First-principles data

- LaSi2 in I41/amd, stoichiometric crystal: PBEsol + transition-state theory with r²SCAN vibrations (remark: the same calculation in r2SCAN missed its lab check on diffusion in compounds; leaves out a mechanism that could be faster; a lower path may exist) Arrhenius activation energy of the basal-plane mass-transport diffusion coefficient of La (not the tracer coefficient) at 300 °C 3.87 eV, base-10 logarithm of the in-plane (basal) diffusion coefficient of La for net transport rather than tracer motion, in cm²/s, at 100 °C -54.0, base-10 logarithm of the in-plane (basal) diffusion coefficient of La for net transport rather than tracer motion, in cm²/s, at 300 °C -35.6, base-10 logarithm of the in-plane (basal) diffusion coefficient of La for net transport rather than tracer motion, in cm²/s, at 400 °C -30.6
- Al2La in Fd-3m, no. 227, off-stoichiometric, +0.2 at.% Al: RPBE + transition-state theory with r²SCAN vibrations (remark: the same calculation in r2SCAN missed its lab check on diffusion in compounds; a lower path may exist) local Arrhenius slope at 300 °C, as an activation energy, of the net-transport (not tracer) diffusivity of La 0.77 eV, log10 D_La (cm²/s) at 100 °C, net transport, not tracer -15.7, log10 D_La (cm²/s) at 300 °C, net transport, not tracer -12.1, log10 D_La (cm²/s) at 400 °C, net transport, not tracer -11.1